Computed values

PbAu5 (R32, rhombohedral) was studied in AM05, where its volume per atom equals 18 Å^3/atom.
ordered In0.375Ga0.625N (P3m1, trigonal) was studied in GGA-PBEsol, where its vt (polycrystal) equals 3.446 km s⁻¹ and its Debye temperature derived from elastic moduli equals 488.7 K.
chlorine monofluoride (P21/c, monoclinic) was studied in r2SCAN+D4, where its calculated electronic band gap equals 2.9 eV.
VRb2Cl3F (Immm, orthorhombic) (+2.4% uniaxial strain along [001], other dimensions held) was studied in GGA-PBEsol (remark: not the ground state), where its lowest optical phonon frequency at Γ (imaginary shown as negative) equals 46.01 cm^-1.
Within GGA-PBEsol, Heusler Co2MnGa (Fm-3m) (+3% uniaxial strain along [111]) is found to have a lowest optical phonon frequency at Γ (imaginary shown as negative) of 211.5 cm^-1.
CoCuTi2 (Imm2) was studied in GGA-PBEsol, where its volume per atom equals 13 Å^3/atom.
Ge7Sb (R3m, rhombohedral) was studied in RPA@r2SCAN (remark: doubtful: the cell and its end members may not have kept one structure), where its ΔE_mix vs. R-3m Sb and R-3m Ge equals 47.88 meV/atom.
Within HISS, Hf2VCN2 (Imm2) (on the lattice of Hf2TiCN2) is found to have a calculated electronic band gap of 0.0 eV.
Within r²SCAN, PbAl4Ni (P4/mmm, tetragonal) is found to have a theoretical density of 5.421 g/cm^3, an average distance from each atom to its closest neighbor of 2.520 Å, a unit-cell parameter a of 4.086 Å, a lattice constant c of 6.860 Å and a mean distance d_avg of the 8 nearest atoms from the Pb site of 2.930 Å.
Within HSE06, GaAl3P3Sb (Pmm2) is found to have a calculated minimum vertical band gap of 1.499 eV.
Zr2AuB2 (Cmmm) was studied in rev-vdW-DF2, where its electronic DOS in a window of about ±0.2 eV centered on the Fermi energy equals 0.514 states/eV per atom.
tungsten monohydride (P63/mmc, hexagonal) was studied in r²SCAN, where its unit-cell parameter a equals 2.928 Å, its lattice constant c equals 4.729 Å, its theoretical density equals 17.48 g/cm^3, its average distance from each atom to its closest neighbor equals 2.063 Å, its shortest bond length from W to its first coordination sphere equals 2.063 Å and its longest W–X distance (X = first-shell neighbor) equals 2.063 Å.